crystal, symmetry, functional, heat of formation [eV atom⁻¹], experiment
(SBrF₂)(BF₄), No. 62, r²SCAN+D4, -2.08, -
BaZnSiO₄, No. 173, DFT-PBE, -2.53, -
VFe₅Si₂, No. 123, DFT-PBE, -0.41, -
Co5O8H2, P2/m, r²SCAN+U, -1.18, -
CuOsF₆, No. 2, DFT-HSE06, -1.82, -
KCuMnSe₂, No. 66, r²SCAN+rVV10, -0.93, -
CeIn, Pm-3m, DFT-r2SCAN, -0.54, -
MnF₃, No. 148, PBE+U, -2.77, "MnF3 (C2/c): formation enthalpy -1071 kJ/mol, or -2.775 eV/atom (298.15 K)"
SiAs₂O₅, No. 18, DFT-PBE, -1.73, -
Pb₂P₂O₇, No. 12, DFT-PBE, -1.91, -
MgZr₂N₃, No. 71, DFT-r2SCAN, -1.73, -
Ta₃B₈, No. 191, DFT-r2SCAN, -0.58, -
Zr₅BeSn₃, No. 193, DFT-PBEsol, -0.62, -
BaMnPdAs₂, No. 123, DFT-PBE, -0.68, -
half-Heusler ZrRuSb, -, DFT-r2SCAN, -0.66, -
SrMgVN3, C2/c, DFT-r2SCAN, -1.17, -